Calculated properties

r2SCAN+U+rVV10 predicts that CrSO4·5H2O in P-1 (remark: without LO-TO splitting) has an ω_max(Γ) of 3654 cm⁻¹.